Calculated properties

Ca$_{13}$Pb$_2$Ti$_{15}$Tc$_2$O$_{48}$ (P1, no. 1) by HSE06 hybrid DFT => calculated energy gap 2.1 eV
Ni$_3$InBi (Pnma, no. 62) by HSE06 hybrid DFT => calculated energy gap 0.0 eV
Zn$_2$Ti$_3$O$_8$ (P6$_3$mc, no. 186) by HSE06 hybrid DFT => calculated energy gap 4.1 eV
Be$_2$GeSiAs$_4$ (P2$_1$, no. 4) by r²SCAN+rVV10 => calculated energy gap 0.9 eV
K$_2$H$_2$C(OH)$_2$ (P-1, no. 2) by HSE06 hybrid DFT => calculated energy gap 4.9 eV
MgRe$_2$N$_4$ (Pnnm, no. 58) by HSE06 hybrid DFT => calculated energy gap 0.9 eV
Zr$_{36}$Au$_{17}$C$_{18}$S (P-6m2, no. 187) by r2SCAN meta-GGA => calculated energy gap 0.0 eV
YRh$_3$O$_6$ (P2$_1$2$_1$2$_1$, no. 19) by HSE06 hybrid DFT => calculated energy gap 2.8 eV
Mg$_5$Mn$_2$Fe$_3$H$_{20}$ (R3, no. 146) by r2SCAN meta-GGA => calculated energy gap 2.0 eV
Y$_7$IrO$_{12}$ (R-3, no. 148) by HSE06 hybrid DFT => calculated energy gap 4.0 eV
Sr$_5$Sn$_2$As$_6$ (Pbam, no. 55) by G0W0 with spin-orbit coupling => calculated energy gap 0.9 eV
NiSnTeO$_6$ (P-31c, no. 163) by HSE06 hybrid DFT => calculated energy gap 2.3 eV